DFT results

We ran HSE06 on the Pb3S2Se(100) surface (Immm, orthorhombic) (10.5 Å film) and found that its theoretical Eg (direct) is 0.449 eV.

We ran LDA on CsRbLa2O4 (P-6m2) and found that its theoretical Eg (direct) is 3.131 eV.